DFT results

| Formula | Space group | Method | Calculated smallest valence-to-conduction band gap at the same k-point [eV] |
|---|---|---|---|
| Ge2ZrSiO6 | Amm2 | DFT-PBE | 3.155 |